Q: What does DFT-r2SCAN give for rhombohedral LaAuO [No. 166]?
A: The DOS effective mass m_d* of the conduction band is 2.3 m0, the N_c at 300 K is 8.6e+19 cm⁻³, the E_CB2 − E_CB1 is 1.10 eV, the effective hole mass is 1.1 m0, the m_dh* is 5.9 m0 and the N_V (300 K) is 3.6e+20 cm⁻³.

Task: estimate the r²SCAN+rVV10 result for KRhH2Cl8 [P-1].
Answer: E_f -0.9 eV atom⁻¹

Q: What does DFT-r2SCAN give for orthorhombic SrNiGa2 [No. 63]?
A: The compression modulus is 63 GPa.

Task: estimate the DFT-r2SCAN result for monoclinic Ag4Mg2F9 [No. 15].
Answer: Mg–F nearest-neighbor distance 1.93 Å and Ag–F nearest-neighbor distance 2.21 Å

Task: estimate the DFT-r2SCAN result for orthorhombic LaYCo3 [No. 63].
Answer: cell volume per atom 20 Å^3/atom

Q: What does DFT-r2SCAN give for tetragonal LaPdAsO [No. 129]?
A: The E_f is -2.1 eV atom⁻¹.

Task: estimate the r²SCAN+rVV10 result for orthorhombic CuSbTe2 (copper antimony ditelluride) [No. 62].
Answer: electron band mass 0.36 m0

Task: estimate the DFT-r2SCAN result for hexagonal MnCoGe [No. 189].
Answer: plasma frequency 3.37 eV, rms Fermi velocity ⟨v_F²⟩^(1/2) 4.63 ×10⁵ m/s, ρλ 24.3 ×10⁻¹⁶ Ω m², minimum plasma frequency 3.15 eV, ω_p,max 3.78 eV and resistivity–mean free path product along the best axis 21.4 ×10⁻¹⁶ Ω m²

Task: estimate the DFT-r2SCAN result for cubic W2Fe21P6 [No. 225].
Answer: Fe–P nearest-neighbor distance 2.20 Å, nearest-neighbour spacing d(Fe–Fe) 2.40 Å and W–Fe nearest-neighbor distance 2.41 Å

Q: What does DFT-r2SCAN give for tetragonal Ag4Au4In [No. 139]?
A: The mean net atomic charge of Ag from Bader analysis is 0.14 e, the mean net atomic charge of Au from Bader analysis is -0.34 e and the mean net atomic charge of In from Bader analysis is 0.81 e.

Task: estimate the r²SCAN with spin–orbit coupling result for orthorhombic La3SbO4Cl4 [No. 25].
Answer: r²SCAN bandgap including SOC 3.74 eV

Q: What does DFT-r2SCAN give for ScPd5Zn2 [I4/mmm]?
A: The compression modulus is 159 GPa.

Task: estimate the DFT-r2SCAN result for orthorhombic ErCo3Si2 [No. 74].
Answer: interband ε_2 at 0.5 eV 62, interband ε_2 at 0.75 eV 39, interband ε_2 at 1 eV 32, interband ε_2 at 1.25 eV 28, interband ε_2 at 1.5 eV 26 and interband ε_2 at 2 eV 17

Task: estimate the r²SCAN+rVV10 result for In3GaBi4 [P-43m].
Answer: In 5s PDOS at E_F (states/eV/In atom) 0.033, In 5p PDOS at E_F (states/eV/In atom) 0.27, Ga 4s PDOS at E_F (states/eV/Ga atom) 0.26, Ga 4p PDOS at E_F (states/eV/Ga atom) 0.23, Bi 6s PDOS at E_F (states/eV/Bi atom) 0.045 and Bi 6p PDOS at E_F (states/eV/Bi atom) 0.69

Task: estimate the DFT-r2SCAN result for orthorhombic Mg8Pt2Bi3 [No. 65] (remark: elastically unstable).
Answer: elastic constant C11 88.8 GPa, elastic constant C12 30.1 GPa, elastic constant C13 36.9 GPa, elastic constant C22 94.6 GPa, elastic constant C23 47.6 GPa and elastic constant C33 97.2 GPa

Task: estimate the DFT-r2SCAN result for tetragonal LaCo2As2 [No. 129].
Answer: occupation n_5d per La atom 2.3, occupation n_4f per La atom 0.2, centroid of the occupied La 4f PDOS (E_F = 0) -1.75 eV, occupation n_3d per Co atom 8.0, centroid of the occupied Co 3d PDOS (E_F = 0) -1.62 eV and occupation n_4s per As atom 1.5

Q: What does r²SCAN+rVV10 give for monoclinic LiTlPaTe3 [No. 11]?
A: The m_e*[010] is 4.8 m0, the effective electron mass in the a direction is 5.8 m0 and the out-of-plane (⊥ ab) electron effective mass m* is 40 m0.

Task: estimate the DFT-r2SCAN result for orthorhombic Pd3Au [No. 59].
Answer: Pd-projected spin moment magnitude from a calculation with spin-orbit coupling 0.24 μB and total m_s (with SOC) 0.73 μB per formula unit

Task: estimate the DFT-r2SCAN result for tetragonal Cu2IrIn [No. 123].
Answer: plasma frequency 5.42 eV, rms Fermi velocity ⟨v_F²⟩^(1/2) 7.58 ×10⁵ m/s, ρλ 13.4 ×10⁻¹⁶ Ω m², minimum plasma frequency 3.75 eV, ω_p,max 6.08 eV and resistivity–mean free path product along the best axis 10.8 ×10⁻¹⁶ Ω m²

Task: estimate the DFT-HSE06 result for orthorhombic CsIn2Sn2Br7 [No. 44].
Answer: calculated band gap 1.8 eV

Q: What does r²SCAN+U give for rhombohedral BaV(SO4)2 [No. 148]?
A: The electron band mass is 11.00 m0.

Task: estimate the r²SCAN with spin–orbit coupling result for monoclinic NaSb(PO4)2 [No. 12].
Answer: spin-splitting energy ΔE (VB) 0.00 meV, valence-band spin-splitting coefficient α 0.00 eV Å, magnitude of the conduction-band spin splitting 0.00 meV and spin-splitting coefficient α_CB 0.00 eV Å

Q: What does r²SCAN+rVV10 give for monoclinic Ca3AgBi3 [No. 12]?
A: The calculated E_g^SOC is 0.00 eV.

Q: What does r²SCAN+rVV10 give for Sr4Pd2Bi5 [P2/m]?
A: The occupation n_4d per Pd atom is 9.6, the centroid of the occupied Pd 4d PDOS (E_F = 0) is -2.69 eV, the occupation n_6s per Bi atom is 1.8, the centroid of the occupied Bi 6s PDOS (E_F = 0) is -10.81 eV, the occupation n_6p per Bi atom is 3.9 and the centroid of the occupied Bi 6p PDOS (E_F = 0) is -2.33 eV.